DFT results

1. clean W(110) surface, surface W atom (bonded to 10 W, and to N of the adsorbate; level with the adsorbate-free surface's top heavy atom) beside reacted N2O (split into N2 (on W) and O (on W)), 0.88 nm⁻² coverage: r²SCAN+rVV10 (remark: other products may be lower) shortest W–W bond length 2.67 angstrom, longest W–W bond length 3.20 angstrom, W–N bond length to the adsorbate 2.03 angstrom